crystal	case	method	remark	difference in zero-point vibrational energy between the product and the separated reactants [eV]
(2×1)-reconstructed Si(100) carrying one H on every dimer atom	etch step (*Si)2(*SiH)SiF + H2O2(g) → (*Si)2SiF(OH) + *SiH(OH) (H2O2 breaking the Si-Si dimer bond), 1.18 nm² surface cell	r²SCAN+rVV10	other bonds change too	0.07
Si₀.₅Ge₀.₅(100) (2×1) reconstruction with one H on each atom of the dimers	etch step (*Si)2GeH2 + H(g) → (*Si)GeH3 + *Si• (H• breaking the Ge-Si back bond, from the Ge side; once the site has reacted with 1 H2), initial Ge site coordination: 2 H at 1.53/1.54 Å + 2 Si at 2.39/2.40 Å, A_cell = 1.22 nm²	r²SCAN+rVV10	one random arrangement of the alloy	0.19